Relaxed structures from a DFT study of Ga on Al's site next to Mg on Al's site in Al2O3 (C2/m); on the Al site with 4 O at a mean 1.77 Å and the Al site with 6 O at a mean 1.93 Å

They can include metastable forms, forms that only their symmetry keeps from distorting, and reference structures, such as a clean host or a free molecule. Many lattices were held, and may come from another functional. Learned potentials proposed many of the starting structures, and made any amorphous part.

A supercell with the defect (74 Al, 1 Ga, 1 Mg and 114 O atoms, charge +1, net moment 2 μB), relaxed in HSE06:
190
Lattice="1.3533 11.64 -5.4554 -10.4556 5.82 -5.4297 3.1978 7.275 10.8979" pbc="T T T"
Al -8.46 17.454 -9.279
O -8.067 11.658 -7.564
O -8.033 14.569 -7.576
O -7.999 17.488 -7.58
Al -5.212 13.118 -7.074
Al -5.218 16.005 -7.074
O -4.275 14.564 -6.779
O -4.244 11.705 -6.746
Al -8.36 13.12 -6.451
Al -8.364 10.19 -6.429
Al -2.436 14.552 -6.448
Al -8.337 16.017 -6.433
O -6.563 10.313 -5.803
O -0.608 11.639 -5.819
O -6.512 13.134 -5.83
O -6.505 16.025 -5.815
O -6.522 18.926 -5.769
O -8.569 8.723 -5.085
O -2.591 10.192 -5.083
O -2.6 13.097 -5.074
O -8.496 14.566 -5.076
O -2.593 16.011 -5.083
O -8.509 11.657 -5.037
Mg -6.628 8.724 -4.563
Al -0.766 10.184 -4.455
Al -6.664 11.746 -4.536
Al -0.779 13.095 -4.453
Al -6.663 14.587 -4.451
Al -6.673 17.467 -4.421
Al -6.685 20.375 -4.396
O 1.073 10.179 -4.129
O -4.85 11.618 -4.096
O 1.056 13.084 -4.124
O -4.823 14.556 -4.133
O -4.824 17.473 -4.127
O -4.758 8.732 -4.035
Al -3.843 7.279 -3.815
Al -3.847 10.188 -3.812
Al -3.897 13.097 -3.832
Al -3.888 16.011 -3.839
O -6.955 4.341 -3.331
O -1.08 8.732 -3.316
O -1.082 11.639 -3.318
O -6.959 13.127 -3.326
O -1.078 14.553 -3.32
O -6.975 16.018 -3.305
O -6.987 18.918 -3.29
O -6.991 21.83 -3.288
O -6.948 7.143 -3.215
O -6.961 10.319 -3.203
O -3.479 4.371 -2.126
O -3.466 7.267 -2.103
O -9.336 8.731 -2.14
O -3.467 10.205 -2.101
O -3.488 13.1 -2.129
O -3.488 16.007 -2.133
O -3.485 18.915 -2.121
Al -0.671 2.912 -1.609
Al -0.668 5.83 -1.611
Al -0.662 8.746 -1.613
Al -0.667 11.649 -1.615
Al -6.577 13.113 -1.613
Al -0.673 14.551 -1.618
Al -6.574 16.011 -1.594
Al -0.665 17.453 -1.619
Al -6.573 18.913 -1.584
Al -6.581 21.822 -1.584
Al -6.535 7.261 -1.437
Al -6.535 10.214 -1.431
O 0.258 4.372 -1.322
O -5.615 5.806 -1.296
O 0.263 7.289 -1.318
O -5.628 8.737 -1.32
O 0.281 10.202 -1.334
O -5.618 11.669 -1.293
O 0.28 13.104 -1.339
O -5.638 14.557 -1.317
O 0.281 15.999 -1.338
O -5.634 17.461 -1.314
O -5.64 20.37 -1.314
Al -3.767 5.813 -0.978
Al -3.757 8.736 -0.984
Al -3.77 11.658 -0.976
Al 2.107 13.104 -0.996
Al -3.799 14.556 -0.994
Al -3.794 17.456 -0.993
Al -3.8 20.36 -0.985
O -1.963 2.913 -0.359
O -1.954 5.826 -0.355
O -1.948 8.741 -0.358
O -1.949 11.649 -0.36
O -7.858 13.085 -0.353
O -1.958 14.549 -0.371
O -1.957 17.455 -0.383
O -7.877 10.179 -0.31
O -3.95 7.286 0.376
O -3.949 10.183 0.376
O 1.958 11.648 0.355
O -3.945 13.093 0.376
O 1.951 14.551 0.355
O -3.949 15.995 0.363
O -3.952 18.917 0.365
O -3.947 21.819 0.368
Al -2.125 4.367 1.002
Al -2.113 7.278 1.005
Al -2.106 10.183 1.003
Al -8.03 11.648 1.036
Al -2.111 13.092 0.998
Al -2.113 15.99 0.977
Al -2.11 18.912 0.972
O -0.293 4.376 1.334
O -0.276 7.288 1.333
O -6.179 8.729 1.324
O -0.266 10.186 1.322
O -6.181 11.624 1.329
O -0.269 13.092 1.319
O -6.172 14.55 1.336
O -0.274 16.004 1.319
O -6.17 17.455 1.339
O -0.269 18.917 1.321
O -6.176 20.372 1.333
Al 0.622 2.909 1.588
Al 0.64 5.83 1.613
Al -5.231 7.279 1.636
Al 0.674 8.735 1.611
Al -5.232 10.179 1.632
Al 0.668 11.64 1.612
Al -5.247 13.088 1.616
Al 0.658 14.549 1.614
Al -5.229 16.003 1.626
Al 0.66 17.459 1.608
Al -5.241 18.915 1.621
Al -5.239 21.824 1.615
O -2.431 5.825 2.135
O -2.426 8.73 2.138
O -2.423 11.634 2.131
O -2.417 14.543 2.127
O -2.447 17.455 2.069
O -2.426 20.356 2.125
O 1.106 5.798 3.31
O 1.085 8.722 3.316
O -4.843 10.17 3.332
O 1.076 11.631 3.318
O -4.874 13.073 3.328
O 1.07 14.542 3.318
O -4.821 16.007 3.337
O 1.047 17.453 3.319
O 1.086 20.378 3.315
Al -2.01 8.713 3.84
Al -2.003 11.613 3.827
Al -2.024 14.505 3.834
Ga -2.023 17.47 3.831
O -1.067 7.259 4.121
O -1.072 10.164 4.126
O -1.074 13.063 4.136
O -6.996 14.548 4.143
O -7 11.636 4.153
O -1.081 15.942 4.174
Al -5.164 11.618 4.449
Al 0.754 4.362 4.461
Al 0.772 7.275 4.458
Al 0.766 10.178 4.455
Al 0.767 13.085 4.456
Al -5.156 14.545 4.462
Al 0.76 15.995 4.459
Al 0.775 18.921 4.451
O -3.327 14.42 5.048
O -3.306 8.718 5.086
O 2.592 10.185 5.083
O -3.309 11.6 5.066
O 2.595 13.088 5.086
O 2.585 16.003 5.086
O 0.603 5.817 5.814
O 0.611 8.724 5.815
O 0.599 11.641 5.823
O 0.617 14.534 5.819
O -5.301 13.088 5.856
Al -3.455 12.994 6.348
Al 2.443 8.736 6.446
Al -3.462 10.152 6.444
Al 2.441 14.548 6.446
Al 2.44 11.64 6.45
O -1.619 10.182 6.773
O -1.645 13.12 6.798
Al -0.678 8.729 7.065
Al -0.692 11.641 7.069
O 2.127 7.277 7.58
O 2.13 10.186 7.58
O 2.13 13.098 7.582
Al 2.528 7.276 9.288
